Computed values

1. gas-phase reaction BH2F → BH2 + F: r2SCAN-D4//PBE0-D3(BJ) (remark: not checked against measurements) bond-breaking enthalpy at 298 K 692.3 kJ/mol
2. gas-phase reaction SeF → Se + F: ωB97M-V//PBE0-D3(BJ) bond-breaking enthalpy at 298 K 333.8 kJ/mol, reaction Gibbs energy, ΔrG, at T = 298 K and p = 1 bar 304 kJ/mol, reaction Gibbs energy, ΔrG, at T = 500 K and p = 1 bar 283 kJ/mol, reaction Gibbs energy, ΔrG, at T = 700 K and p = 1 bar 261 kJ/mol
3. gas-phase reaction As(NMe2) → As + NMe2: PBE0-D3(BJ) (remark: not checked against measurements; a ground state's spin is unsure) bond-breaking enthalpy at 298 K 209.9 kJ/mol, molar reaction entropy Δ_rS_m at 298 K and 1 bar 142 J/(mol K)
4. the gas-phase reaction SiH2(NCMe) → SiH2 + MeCN, NCMe: acetonitrile: r2SCAN-D4//PBE0-D3(BJ) (remark: not checked against measurements) bond-breaking enthalpy at 298 K 116.5 kJ/mol